Calculated properties

ordered Ga$_{0.125}$Al$_{0.875}$Sb$_{0.5}$As$_{0.5}$ (space group Pmm2) by GGA-PBEsol → electron effective mass m* 0.10 m0
ordered W$_{0.5}$Mo$_{0.5}$ (100) (space group P4/nmm), 6.7 Å slab by GGA-PBEsol → E$_{surf}$ 3.42 J m-2